compound & symmetry & method & result \\
\hline
GeLuO₇RbTe & Ima2 & DFT (PBEsol) & theoretical density 6.96 g/cm³; energy above the convex hull of competing phases 65 meV atom⁻¹ \\
B₄Co₃MnNi₄ & P3̄m1 & DFT (r2SCAN) & E_form -0.01 eV per atom \\
Al₂O₈SiZn₃ & C2/m & hybrid DFT (HSE06) & calculated VBM–CBM gap 4.46 eV \\
Cd₄Co₂S₁₈SnZn₁₁ & P3m1 & DFT (r2SCAN) & energy lowering from the most stable collinear to a spiral spin structure 2.1 meV per magnetic atom; spin-spiral rotation angle per unit length 620 ° per nm; modulation period of the spiral spin structure 6 Å; deviation from collinearity of the nearest mutually rotated spins in the spin spiral 60 degrees \\